Q: What does r2SCAN+U shifted to the HSE06 gap give for monoclinic CeZnB5O10 (#14)?
A: The energy at which direct absorption first reaches 1 per micrometre is 6.93 eV, the calculated E_onset − Eg is 2.23 eV, the energy at which direct absorption first reaches 10 per micrometre is 8.49 eV, the direct absorption coefficient at 589 nm is 0.00 per μm and the theoretical maximum power conversion efficiency of a 0.5 μm thick solar cell from direct absorption is 0.0 %.

Task: estimate the r2SCAN+rVV10 shifted to the HSE06 gap result for triclinic C16H18ClN3O2 (#2).
Answer: energy at which direct absorption first reaches 1 per micrometre 3.14 eV, calculated E_onset − Eg 0.21 eV, energy at which direct absorption first reaches 10 per micrometre 3.92 eV, direct absorption coefficient at 589 nm 0.00 per μm and theoretical maximum power conversion efficiency of a 0.5 μm thick solar cell from direct absorption 2.7 %

Task: estimate the r2SCAN shifted to the HSE06 gap result for tetragonal RbBiCu2F8 (#97).
Answer: energy at which direct absorption first reaches 1 per micrometre 4.93 eV, calculated E_onset − Eg 0.21 eV, energy at which direct absorption first reaches 10 per micrometre 4.94 eV, direct absorption coefficient at 589 nm 0.00 per μm and theoretical maximum power conversion efficiency of a 0.5 μm thick solar cell from direct absorption 0.0 %

Q: What does r2SCAN+rVV10 shifted to the HSE06 gap give for monoclinic C4H10O6Zn (#15)?
A: The energy at which direct absorption first reaches 1 per micrometre is 7.17 eV, the calculated E_onset − Eg is 0.20 eV, the energy at which direct absorption first reaches 10 per micrometre is 7.96 eV, the direct absorption coefficient at 589 nm is 0.00 per μm and the theoretical maximum power conversion efficiency of a 0.5 μm thick solar cell from direct absorption is 0.0 %.

Q: What does r2SCAN shifted to the HSE06 gap give for Sr2LaBiO6 (R-3)?
A: The energy at which direct absorption first reaches 1 per micrometre is 4.12 eV, the calculated E_onset − Eg is 0.33 eV, the energy at which direct absorption first reaches 10 per micrometre is 4.37 eV, the direct absorption coefficient at 589 nm is 0.00 per μm and the theoretical maximum power conversion efficiency of a 0.5 μm thick solar cell from direct absorption is 0.0 %.

Q: What does r2SCAN shifted to the HSE06 gap + spin-orbit coupling give for orthorhombic Bi3O2F5 (#62)?
A: The energy at which direct absorption first reaches 1 per micrometre is 4.47 eV, the calculated E_onset − Eg is 0.24 eV, the energy at which direct absorption first reaches 10 per micrometre is 4.91 eV, the direct absorption coefficient at 589 nm is 0.00 per μm and the theoretical maximum power conversion efficiency of a 0.5 μm thick solar cell from direct absorption is 0.0 %.

Q: What does r2SCAN+U+rVV10 shifted to the HSE06 gap give for Cr(BF4)Cl (C2/m)?
A: The energy at which direct absorption first reaches 1 per micrometre is 4.40 eV, the calculated E_onset − Eg is 0.03 eV, the energy at which direct absorption first reaches 10 per micrometre is 7.00 eV, the direct absorption coefficient at 589 nm is 0.00 per μm and the theoretical maximum power conversion efficiency of a 0.5 μm thick solar cell from direct absorption is 0.0 %.

Task: estimate the r2SCAN shifted to the HSE06 gap result for LiC2O2 (C2/m).
Answer: energy at which direct absorption first reaches 1 per micrometre 4.06 eV, calculated E_onset − Eg 0.36 eV, energy at which direct absorption first reaches 10 per micrometre 4.68 eV, direct absorption coefficient at 589 nm 0.00 per μm and theoretical maximum power conversion efficiency of a 0.5 μm thick solar cell from direct absorption 0.0 %

Task: estimate the r2SCAN+rVV10 shifted to the HSE06 gap result for monoclinic Be2(BO3)(OH)·H2O (#9).
Answer: energy at which direct absorption first reaches 1 per micrometre 7.80 eV, calculated E_onset − Eg 0.28 eV, energy at which direct absorption first reaches 10 per micrometre 8.86 eV, direct absorption coefficient at 589 nm 0.00 per μm and theoretical maximum power conversion efficiency of a 0.5 μm thick solar cell from direct absorption 0.0 %

Task: estimate the r2SCAN shifted to the HSE06 gap result for monoclinic SrCaGe2O6 (#15).
Answer: energy at which direct absorption first reaches 1 per micrometre 5.03 eV, calculated E_onset − Eg 0.30 eV, energy at which direct absorption first reaches 10 per micrometre 6.10 eV, direct absorption coefficient at 589 nm 0.00 per μm and theoretical maximum power conversion efficiency of a 0.5 μm thick solar cell from direct absorption 0.0 %

Q: What does r2SCAN+rVV10 shifted to the HSE06 gap give for Ba2ZrS4 (P21/m)?
A: The energy at which direct absorption first reaches 1 per micrometre is 3.54 eV, the calculated E_onset − Eg is 0.24 eV, the energy at which direct absorption first reaches 10 per micrometre is 4.00 eV, the direct absorption coefficient at 589 nm is 0.00 per μm and the theoretical maximum power conversion efficiency of a 0.5 μm thick solar cell from direct absorption is 1.0 %.

Task: estimate the r2SCAN shifted to the HSE06 gap result for monoclinic Rb3Cd2SbO6 (#12).
Answer: energy at which direct absorption first reaches 1 per micrometre 3.97 eV, calculated E_onset − Eg 0.74 eV, energy at which direct absorption first reaches 10 per micrometre 4.66 eV, direct absorption coefficient at 589 nm 0.00 per μm and theoretical maximum power conversion efficiency of a 0.5 μm thick solar cell from direct absorption 0.4 %

Task: estimate the r2SCAN+rVV10 shifted to the HSE06 gap result for monoclinic Fr3K2H5 (#12).
Answer: energy at which direct absorption first reaches 1 per micrometre 3.15 eV, calculated E_onset − Eg 0.08 eV, energy at which direct absorption first reaches 10 per micrometre 3.65 eV, direct absorption coefficient at 589 nm 0.00 per μm and theoretical maximum power conversion efficiency of a 0.5 μm thick solar cell from direct absorption 3.3 %

Task: estimate the r2SCAN+rVV10 shifted to the HSE06 gap result for Cs2AuBr (P4/mmm).
Answer: energy at which direct absorption first reaches 1 per micrometre 3.21 eV, calculated E_onset − Eg 0.54 eV, energy at which direct absorption first reaches 10 per micrometre 3.39 eV, direct absorption coefficient at 589 nm 0.00 per μm and theoretical maximum power conversion efficiency of a 0.5 μm thick solar cell from direct absorption 2.2 %

Q: What does r2SCAN+rVV10 shifted to the HSE06 gap give for monoclinic Cs2ThCl8 (#12)?
A: The energy at which direct absorption first reaches 1 per micrometre is 4.51 eV, the calculated E_onset − Eg is 0.11 eV, the energy at which direct absorption first reaches 10 per micrometre is 4.67 eV, the direct absorption coefficient at 589 nm is 0.00 per μm and the theoretical maximum power conversion efficiency of a 0.5 μm thick solar cell from direct absorption is 0.0 %.

Q: What does r2SCAN shifted to the HSE06 gap give for orthorhombic LiYb(CN2)2 (#60)?
A: The energy at which direct absorption first reaches 1 per micrometre is 3.23 eV, the calculated E_onset − Eg is 0.26 eV, the energy at which direct absorption first reaches 10 per micrometre is 3.32 eV, the direct absorption coefficient at 589 nm is 0.00 per μm and the theoretical maximum power conversion efficiency of a 0.5 μm thick solar cell from direct absorption is 3.3 %.

Q: What does r2SCAN+rVV10 shifted to the HSE06 gap give for Cs3Ca2Br3Cl4 (Immm)?
A: The energy at which direct absorption first reaches 1 per micrometre is 6.22 eV, the calculated E_onset − Eg is 0.31 eV, the energy at which direct absorption first reaches 10 per micrometre is 6.73 eV, the direct absorption coefficient at 589 nm is 0.00 per μm and the theoretical maximum power conversion efficiency of a 0.5 μm thick solar cell from direct absorption is 0.0 %.

Task: estimate the r2SCAN shifted to the HSE06 gap result for monoclinic KGa(SO4)2 (#12).
Answer: energy at which direct absorption first reaches 1 per micrometre 7.56 eV, calculated E_onset − Eg 0.78 eV, energy at which direct absorption first reaches 10 per micrometre 7.80 eV, direct absorption coefficient at 589 nm 0.00 per μm and theoretical maximum power conversion efficiency of a 0.5 μm thick solar cell from direct absorption 0.0 %

Q: What does r2SCAN+U shifted to the HSE06 gap give for monoclinic V3Sb(PO4)4 (#6)?
A: The energy at which direct absorption first reaches 1 per micrometre is 3.00 eV, the calculated E_onset − Eg is 0.19 eV, the energy at which direct absorption first reaches 10 per micrometre is 5.17 eV, the direct absorption coefficient at 589 nm is 0.00 per μm and the theoretical maximum power conversion efficiency of a 0.5 μm thick solar cell from direct absorption is 4.1 %.

Task: estimate the r2SCAN shifted to the HSE06 gap result for tetragonal Rb3Cd2Cl2F5 (#139).
Answer: energy at which direct absorption first reaches 1 per micrometre 5.84 eV, calculated E_onset − Eg 0.59 eV, energy at which direct absorption first reaches 10 per micrometre 6.95 eV, direct absorption coefficient at 589 nm 0.00 per μm and theoretical maximum power conversion efficiency of a 0.5 μm thick solar cell from direct absorption 0.0 %

Q: What does r2SCAN shifted to the HSE06 gap give for Gd2MoO3(SeO3)3 (P-1)?
A: The energy at which direct absorption first reaches 1 per micrometre is 4.27 eV, the calculated E_onset − Eg is 0.06 eV, the energy at which direct absorption first reaches 10 per micrometre is 4.41 eV, the direct absorption coefficient at 589 nm is 0.00 per μm and the theoretical maximum power conversion efficiency of a 0.5 μm thick solar cell from direct absorption is 0.0 %.

Q: What does r2SCAN shifted to the HSE06 gap give for double perovskite Ca2LuTaO6?
A: The energy at which direct absorption first reaches 1 per micrometre is 5.80 eV, the calculated E_onset − Eg is 0.12 eV, the energy at which direct absorption first reaches 10 per micrometre is 5.96 eV, the direct absorption coefficient at 589 nm is 0.00 per μm and the theoretical maximum power conversion efficiency of a 0.5 μm thick solar cell from direct absorption is 0.0 %.

Task: estimate the r2SCAN shifted to the HSE06 gap result for rhombohedral Y2AgF7 (#166).
Answer: energy at which direct absorption first reaches 1 per micrometre 5.95 eV, calculated E_onset − Eg 1.25 eV, energy at which direct absorption first reaches 10 per micrometre 7.39 eV, direct absorption coefficient at 589 nm 0.00 per μm and theoretical maximum power conversion efficiency of a 0.5 μm thick solar cell from direct absorption 0.0 %

Q: What does r2SCAN shifted to the HSE06 gap give for orthorhombic RbBaPdF6 (#74)?
A: The energy at which direct absorption first reaches 1 per micrometre is 3.27 eV, the calculated E_onset − Eg is 0.02 eV, the energy at which direct absorption first reaches 10 per micrometre is 3.27 eV, the direct absorption coefficient at 589 nm is 0.00 per μm and the theoretical maximum power conversion efficiency of a 0.5 μm thick solar cell from direct absorption is 2.4 %.

Q: What does r2SCAN+U+rVV10 shifted to the HSE06 gap give for hexagonal KVBr3 (#194)?
A: The energy at which direct absorption first reaches 1 per micrometre is 4.17 eV, the calculated E_onset − Eg is 0.11 eV, the energy at which direct absorption first reaches 10 per micrometre is 5.06 eV, the direct absorption coefficient at 589 nm is 0.00 per μm and the theoretical maximum power conversion efficiency of a 0.5 μm thick solar cell from direct absorption is 0.0 %.

Task: estimate the r2SCAN shifted to the HSE06 gap result for Na3LuSi2O7 (P63/m).
Answer: energy at which direct absorption first reaches 1 per micrometre 6.21 eV, calculated E_onset − Eg 0.53 eV, energy at which direct absorption first reaches 10 per micrometre 7.44 eV, direct absorption coefficient at 589 nm 0.00 per μm and theoretical maximum power conversion efficiency of a 0.5 μm thick solar cell from direct absorption 0.0 %

Q: What does r2SCAN shifted to the HSE06 gap give for Mg3UN4 (I4/mmm)?
A: The energy at which direct absorption first reaches 1 per micrometre is 3.55 eV, the calculated E_onset − Eg is 0.88 eV, the energy at which direct absorption first reaches 10 per micrometre is 3.63 eV, the direct absorption coefficient at 589 nm is 0.00 per μm and the theoretical maximum power conversion efficiency of a 0.5 μm thick solar cell from direct absorption is 1.4 %.

Q: What does r2SCAN+U shifted to the HSE06 gap give for triclinic Ag2ZnNiF6 (#2)?
A: The energy at which direct absorption first reaches 1 per micrometre is 4.51 eV, the calculated E_onset − Eg is 0.69 eV, the energy at which direct absorption first reaches 10 per micrometre is 6.60 eV, the direct absorption coefficient at 589 nm is 0.00 per μm and the theoretical maximum power conversion efficiency of a 0.5 μm thick solar cell from direct absorption is 0.0 %.

Task: estimate the r2SCAN shifted to the HSE06 gap result for Sm2Cu(SO4)2(TeO3)2 (P-1) (remark: 4f levels left out).
Answer: energy at which direct absorption first reaches 1 per micrometre 4.65 eV, calculated E_onset − Eg 0.29 eV, energy at which direct absorption first reaches 10 per micrometre 4.70 eV, direct absorption coefficient at 589 nm 0.00 per μm and theoretical maximum power conversion efficiency of a 0.5 μm thick solar cell from direct absorption 0.0 %

Q: What does r2SCAN+rVV10 shifted to the HSE06 gap give for monoclinic K3FeS3 (#14)?
A: The energy at which direct absorption first reaches 1 per micrometre is 2.90 eV, the calculated E_onset − Eg is 0.01 eV, the energy at which direct absorption first reaches 10 per micrometre is 3.03 eV, the direct absorption coefficient at 589 nm is 0.00 per μm and the theoretical maximum power conversion efficiency of a 0.5 μm thick solar cell from direct absorption is 5.8 %.

Task: estimate the r2SCAN+U shifted to the HSE06 gap result for trigonal AgCoInF6 (#163).
Answer: energy at which direct absorption first reaches 1 per micrometre 4.16 eV, calculated E_onset − Eg 0.77 eV, energy at which direct absorption first reaches 10 per micrometre 5.97 eV, direct absorption coefficient at 589 nm 0.00 per μm and theoretical maximum power conversion efficiency of a 0.5 μm thick solar cell from direct absorption 0.1 %

Q: What does r2SCAN shifted to the HSE06 gap give for tetragonal K3SiF7 (#127)?
A: The energy at which direct absorption first reaches 1 per micrometre is 8.50 eV, the calculated E_onset − Eg is 0.07 eV, the energy at which direct absorption first reaches 10 per micrometre is 10.65 eV, the direct absorption coefficient at 589 nm is 0.00 per μm and the theoretical maximum power conversion efficiency of a 0.5 μm thick solar cell from direct absorption is 0.0 %.